| crystal | space group | case | theory | remark | result |
|---|---|---|---|---|---|
| SrRu2O6 | P-31m | Re substituting for Ru, 1 in 6 | r²SCAN | - | total magnetic moment per cell 1 Bohr magnetons; max. atomic spin moment m_s 1.546 Bohr magnetons |
| Cu2ZnIn2Se4S | #8 | - | MACE-MPA-0 (machine-learned potential) | - | VRH shear modulus G 20.89 GPa; E_VRH 55.60 GPa; max. Γ phonon freq. (computed cell) 280.8 cm⁻¹; mixing energy relative to Cu2ZnIn2Se5 and Cu2ZnIn2S5 in the Cm structure 1.644 meV atom⁻¹; ν_VRH 0.331; longitudinal sound speed in the polycrystalline material 3.967 km/s |
| CuO (cupric oxide) | #131 | P-for-O substitution (P_O), 25% P doping | PBEsol | - | density of states N(E) averaged over approximately E_F ± 0.4 eV 0.320 states/eV per atom |
| NbRhAl2 | #123 | (110) facet, 10.4 Å thick | OFR2 | doubtful: it includes the strain energy of another functional's geometry | surface energy σ 2.03 J/m2 |
| BaNb6AgO9 | #25 | middle pair | HSE06 | doubtful: it includes the strain energy of another functional's geometry | defect pairing energy (negative when pairing is favourable) -0.336 eV |
| Sc2LiAlGa | #26 | - | HSE06 | - | density of states N(E) averaged over approximately E_F ± 0.4 eV 0.557 states/eV per atom; mixing energy relative to Sc2LiGa2 and Sc2LiAl2 in the P4/mbm structure -0.893 meV atom⁻¹ |
| KIn2ClBr2 | #139 | (110) facet, 9.6 Å thick | PBEsol | - | E_vac − E_VBM 4.54 eV |
| Hf2ZrRu3Co3Al3 | #44 | - | PBEsol | - | formation energy per atom -0.65 eV per atom |
| Sc2PBi | #166 | neutral missing P atom (v_P), 28-atom simulation cell, with respect to the elemental phases | HSE06 | doubtful: it includes the strain energy of another functional's geometry | E_form 4.08 eV |
| Bi2SSeI2 | #6 | - | r2SCAN+rVV10 | - | electron effective mass m* 0.29 m_e |
| VFe2Pt3 | - | (110)-oriented film, t_film ≈ 8 Å, surface ∥ parent {110}_tet, Os replacing the outermost Fe | PBEsol | doubtful | density of states N(E) averaged over approximately E_F ± 0.2 eV 1.164 states/eV per atom; spin polarization near the Fermi level -4.48 %; max. atomic spin moment m_s 2.649 Bohr magnetons |
| Ca2AgGaSe4 | I-42m | - | optB88-vdW | - | electron effective mass m* 0.20 m_e |
| HfTiSnS6 | #8 | 2D sheet, 3-layer-thick film | r²SCAN | doubtful | EA 5.84 eV |
| Mg2Ga | #194 | (0001) facet, 21.6 Å thick | optB86b-vdW | - | surface energy σ 0.70 J/m2 |
| Sc2SbTe | #166 | - | PBEsol | without LO-TO splitting | highest phonon wavenumber at q = 0 (without LO–TO splitting) 224 cm⁻¹ |
| CsAgO | I4/mmm | neutral Cu interstitial, 36-atom cell | DD-PBE0 | - | calculated largest gap near E_F 1.799 eV; calculated energy separation between the highest filled and lowest empty states 1.799 eV; total magnetic moment per cell 1 Bohr magnetons; max. atomic spin moment m_s 0.197 Bohr magnetons |